DFT results

H–Si(100)(2×1) with one Si–H bond per dimer atom, band of the rock of CH2 bonded to C and N (mixed with the rock of CH3 bonded to C; 3 modes per cell) at the reacting site after the step Si-H* + Hf(NEtMe)4 → Si-Hf(NEtMe)3* + HNEtMe, 1.2 nm² surface cell by rev-vdW-DF2 (remark: not checked against measurements; the product may have lower forms) → IR band intensity per simulation cell (electric field along the surface normal) 0.2 km/mol
(101)-oriented alpha-cristobalite SiO2 with 4.9 Q3 Si-OH surface sites per nm², band of the bend of CH bonded to two C and Hf (mixed with the C-C stretch of CH bonded to two C and Hf; O-C stretch of CH3 bonded to O; the 2nd highest in wavenumber of 5 such; 6 modes per cell) at the reacting site after the step O-H* + Hf(MeCp)2Me(OMe) → O-Hf(MeCp)2(OMe)* + CH4, 1.6 nm² surface cell by GGA-PBEsol (remark: not checked against measurements; the product may have lower forms) → IR band intensity per simulation cell (electric field along the surface normal) 63 km/mol
β-Si3N4(0001) covered with NH2 (6.0 nm⁻²) and NH (6.0 nm⁻²), band of the Si-N stretch of NH2 bonded to Si (mixed with the bend of NH bonded to two Si; motion of the slab's own bonds; one mode per cell) at the reacting site after the step N-H* + SiMe2(NMe2)2 → N-SiMe2(NMe2)* + HNMe2, 1.5 nm² surface cell by r2SCAN+rVV10 (remark: not checked against measurements; the product may have lower forms) → IR band intensity per simulation cell (electric field along the surface normal) 24 km/mol
AlN(10-10), with one NH2 on each top Al and one H on each top N, band of the bend of NH bonded to Al and Hf (the higher in wavenumber of 2 such; one mode per cell) at the reacting site after the step N-H* + Hf(NEtMe)4 → N-Hf(NEtMe)3* + HNEtMe, 0.9 nm² cell by r2SCAN+rVV10 (remark: not checked against measurements; noisy force constants; the product may have lower forms) → IR band intensity per simulation cell (electric field along the surface normal) 76 km/mol
α-Al2O3(0001) (hydroxylated, bridging OH: 15.3 nm⁻²), band of the bend of OH bonded to two Al (the highest in wavenumber of 3 such; one mode per cell) at the reacting site before the step O-H* + SiMe2(NMe2)2 → O-SiMe2(NMe2)* + HNMe2, 1.4 nm² surface cell by rev-vdW-DF2 (remark: not checked against measurements) → IR band intensity per simulation cell (electric field along the surface normal) 2.3 km/mol
hydroxylated (-111) face of monoclinic-phase HfO2 with singly coordinated OH at 2.3 nm⁻² and bridging OH at 2.3 nm⁻², band of the bend of OH bonded to two Hf (the lower in wavenumber of 2 such; one mode per cell) at the reacting site before the step Mo(CO)6 → Mo(CO)5* + CO, 1.3 nm² surface cell by GGA-PBEsol (remark: not checked against measurements) → IR band intensity per simulation cell (electric field along the surface normal) 26 km/mol